First-principles data

As2TeSe2 (space group R3m) | r2SCAN+rVV10 | valence-band hole effective mass within the ab plane: 0.37 mₑ | hole effective mass along c: 0.32 mₑ
KNa2At3 (space group I4/mmm) | HSE06 hybrid DFT | calculated smallest direct gap: 3.46 eV | calculated band gap with SOC: 2.49 eV | calculated lowest direct bandgap including spin-orbit interaction: 2.49 eV
Ba2Ag2Al3 (space group C2/m) | r2SCAN meta-GGA | elastic constant C44: 26.5 GPa | elastic constant C55: 9.1 GPa | elastic constant C66: 4.2 GPa | elastic constant C15: -8.7 GPa | elastic constant C25: 2.4 GPa | elastic constant C35: -1.9 GPa
Sc2Ni2Zn (space group C2/c) | r2SCAN meta-GGA | unscreened Drude ħω_p: 3.24 eV | unscreened plasma energy (minimum over polarisation directions): 2.61 eV | lowest plasmon excitation energy: 13.48 eV | −ε′/ε″ (633 nm): 0.14 | opaque-surface solar absorptance α_sol: 39 % | T_lum (film thickness 10 nm): 25 %